Task: estimate the RPBE on rescaled rev-vdW-DF2 geometries result for inward diffusion of O at the Rh(111) surface (1.8 O atoms/nm², from its most stable site on the surface to that up to 2.15 Å deep).
Answer: overall barrier (without zero-point energy) 3.37 eV

Task: estimate the rev-vdW-DF2//r²SCAN+rVV10 result for the etch step (*Ge)2(*GeH)GeH + F(g) → (*Ge)2(*GeH)Ge• + HF(g) (F• taking H) on H-terminated Ge(100)-(2×1) (one H per dimer atom) (cell area 1.28 nm²) (remark: r2SCAN+rVV10 missed its lab check on barriers; a lower path may exist; no saddle was found; semilocal DFT tends to lower or remove radicals' barriers).
Answer: overall barrier (largest rise from any state to a later one, desorption included) 0.16 eV

Task: estimate the RPBE//r²SCAN+rVV10 result for the etch step (*O)3Si(CH3) + F(g) → (*O)3Si(CH2•) + HF(g) (F• taking H) on α-cristobalite SiO2(101) with 4.9 single silanols per nm² (1.63 nm² cell) (remark: r2SCAN+rVV10 missed its lab check on barriers; no saddle was found; semilocal DFT tends to lower or remove radicals' barriers).
Answer: overall barrier (largest rise from any state to a later one, desorption included) 0.30 eV

Task: estimate the r²SCAN+rVV10 on rescaled rev-vdW-DF2 geometries result for H in-diffusion at Al/Ir-terminated IrAl(110) (adsorbed hydrogen at 9.8 atoms per nm² (5 per cell), only the most loosely bound atom leaving the adlayer, from its most favorable surface site to its most favorable site at most 2.15 Å below the surface) (remark: not checked against measurements; the saddle leads to a state with another adatom moved).
Answer: overall barrier (without zero-point energy) 1.49 eV

Task: estimate the RPBE on rescaled rev-vdW-DF2 geometries result for inward oxygen diffusion at Al3Ti(110) (Al-terminated) (adsorbed oxygen at 10.0 atoms per nm² (7 per cell), only the most loosely bound atom leaving the adlayer, from its most favorable surface site to its most favorable site at most 2.15 Å below the surface) (remark: not checked against measurements; the layer reconstructs the surface, and other reconstructions may be lower; metastable, as a structure with one of the layer's atoms under the surface lies lower).
Answer: overall barrier (without zero-point energy) 0.87 eV

Q: What does RPBE on rescaled rev-vdW-DF2 geometries give for outward diffusion of H at the Cu(100) surface (1.7 H atoms/nm², from its most stable site 2.15 to 4.3 Å deep to that up to 2.15 Å deep)?
A: The overall barrier (without zero-point energy) is 0.38 eV.

Q: What does ωB97M-V//r²SCAN+rVV10 give for the ligand transfer F* + BBr3 → Br* + BFBr2, which hands Br to a top Al atom (originally bonded to 5 F) on α-AlF3(01-12) at the pentacoordinated surface site (1.92 nm² supercell) (remark: r2SCAN+rVV10 missed its lab check on barriers; a lower path may exist; the ligand ends on another atom)?
A: The overall barrier (largest rise from any state to a later one, desorption included) is 1.01 eV.

Task: estimate the ωB97M-V//r²SCAN+rVV10 result for the etch step *Hf + *OH + HF(g) + HF(g) → *Hf-F + HF(g) + H2O(g) (HF turning OH into H2O, with a second HF as the proton's relay) on monoclinic HfO2(-111) hydroxylated with 2.3 terminal OH, 2.3 bridging OH and 2.3 H2O per nm² (1.31 nm² supercell) (remark: not checked against measurements; a barrierless path may exist; a better way to the gas may need less; a higher saddle may lie on the way; a lower path may exist; the saddle covers only a later part of the step).
Answer: overall barrier (largest rise from any state to a later one, desorption included) 2.05 eV